Computed values

Calculations on tetragonal NaCd₂AlSe₄ (No. 121) with r2SCAN+rVV10 shifted to the HSE06 gap yield a calculated optical absorption onset relative to E_g of 0.14 eV, a direct optical absorption onset E_onset at 10 μm⁻¹ of 3.50 eV, a direct absorption coefficient at 589 nm of 0.00 per μm and a η_max of an ideal 0.5 μm thick solar cell (direct transitions only) of 12.6 %.